According to DFT (r2SCAN), Zr6Cu5Zn in Immm has a magnetic moment per atom of 0.36 μB/atom.
At the DFT (r2SCAN) level, Nb3Ca2O8 in C2/m shows a magnetic moment per atom of 0.00 μB/atom.
At the r2SCAN+U level, CrGaIn2O6 in R3 shows a magnetic moment per atom of 0.30 μB/atom.
According to r2SCAN+rVV10, BiPbNa2Cl8 in P2/m has a magnetic moment per atom of 0.00 μB/atom.
According to DFT (r2SCAN), MnFePd3 in C2/m has a magnetic moment per atom of 0.00 μB/atom.
According to DFT (r2SCAN), TaPu2Na3N6 in C2/m has a magnetic moment per atom of 0.50 μB/atom.
At the r2SCAN+rVV10 level, PaAc2Rb2Se6 in C2/m shows a magnetic moment per atom of 0.09 μB/atom.
At the r2SCAN+U level, Mn3O5F in Pmn2_1 shows a magnetic moment per atom of 1.11 μB/atom.
At the DFT (r2SCAN) level, Sr2Mg3In2 in C2/m shows a magnetic moment per atom of 0.04 μB/atom.
According to DFT (r2SCAN), Ru3Fe in Pmmn has a magnetic moment per atom of 0.00 μB/atom.
According to DFT (r2SCAN), In2La2Si in Cmcm has a magnetic moment per atom of 0.09 μB/atom.
At the DFT (r2SCAN) level, TiNi4S4 in I-42m shows a magnetic moment per atom of 0.00 μB/atom.
At the r2SCAN+U level, RuNi2Li3O6 in C2/m shows a magnetic moment per atom of 0.00 μB/atom.
According to DFT (r2SCAN), GdVO8Se2 in P2_1/m has a magnetic moment per atom of 0.58 μB/atom.
According to r2SCAN+rVV10, C14H14MnN10 in P-1 has a magnetic moment per atom of 0.00 μB/atom.
At the r2SCAN+U level, UTl2I4Br2 in C2/m shows a magnetic moment per atom of 0.22 μB/atom.